Computed values

- NbRu3O8 in Cmmm: GFN1-xTB (tight binding) Hill shear modulus 62.70 GPa, Young's modulus E in the Hill approximation 165.1 GPa
- Au2PbCO in Amm2: MACE-MPA-0 (machine-learned potential) (remark: doubtful: it relaxed to a cell whose proportions differ from the given one's by over 8%) formation energy per atom 0.35 eV/atom
- TiSnTaS6 in P3m1: DFT (LDA) calculated band gap 0.00 eV
- Ti3ZrSi8 in Cm: DFT-PBEsol ⟨d⟩ from the Zr site to its 10 NNs 2.724 Å
- Hf4TiCN4 in R3m, -3% biaxial strain in the (10-10) plane: DFT-PBE V/N 11.0 Å³/atom
- aluminium tantalate in Cm, on the lattice of VTaO4: DFT-r2SCAN (remark: doubtful) electron effective mass 2.28 m₀
- InAlPSb in Pmm2, on the lattice of InGaPSb: PET-MAD-S 1.6 (machine-learned potential) bulk modulus B0 59 GPa
- BaCaTi2O6 in Fm-3m, +3% biaxial strain in the (110) plane: rigid-ion Morse (force field) (remark: without LO-TO splitting) highest optical phonon frequency at Γ 796 cm^-1